Computed values

| Crystal | Case | Method | Remark | Result |
|---|---|---|---|---|
| Li + Br system (two neutral atoms in free space) | head-on impact, CM-frame energies, lowest electronic state obtained | scalar-relativistic MP2 | not checked against measurements | classical turning point at 1000 eV 0.2847 Å |
| gas-phase reaction e + IrOCl3 → IrCl3 + O⁺ + 2e | - | PBE0-D3(BJ)//ωB97X-D3(BJ) | not checked against measurements | thermochemical reaction threshold ΔE(0 K) 17.59 eV |